DFT results

r2SCAN meta-GGA gives Pb_In in a sheet of ordered In0.5Ga0.5Se0.5Te0.5 (on 1 of 9 sublattice sites) (remark: doubtful) a work function of 4.46 eV.
r2SCAN+SOC gives Ti_Al (site 1 of 2) in D022 TaAl3 (doped with 2.08% titanium) a density of electronic states g(E) within roughly 0.4 eV on either side of the Fermi level of 0.198 states/eV per atom.
r2SCAN meta-GGA predicts that Sc2In3GaN6 (space group C2/m) has a conduction-band effective mass of 0.12 m_0.
HSE06 hybrid DFT gives a (001) surface slab of Au2Cu (thickness of about 11 Å, with substitution of the outermost Au by Pd) a calculated E_gap of 0.00 eV.
rev-vdW-DF2 gives Ag substituting for V in VIr3 (space group Pm-3m) (1 in 8) a density of electronic states g(E) within roughly 0.4 eV on either side of the Fermi level of 0.709 states/eV per atom.
N12 predicts that In substituting for Ru in RuCo2Ni (space group P-6m2) (1 in 9) has a density of electronic states g(E) within roughly 0.4 eV on either side of the Fermi level of 1.396 states/eV per atom, a spin polarisation near the Fermi level of -36.41 %, a net spin magnetisation per cell of 31.86 μB and a maximum spin magnetic moment on a single atom of 1.513 μB.
SCAN gives Sc4BiSe3 (space group I4/mmm) (remark: doubtful: it includes the strain energy of another functional's geometry) a ΔHf of -1.49 eV atom⁻¹.
r2SCAN meta-GGA predicts that a (110)-oriented ordered Mg0.2Zn0.8Zr surface (space group P4/mmm) (9.4 Å thin film) has a density of electronic states g(E) within roughly 0.2 eV on either side of the Fermi level of 0.837 states/eV per atom.